{"formula": "TiGeO₄", "sg": "Cmmm, No. 65", "case": "(1,1) superlattice", "xc": "HSE", "average distance from Ti to its 6 nearest neighbors [Å]": 1.944}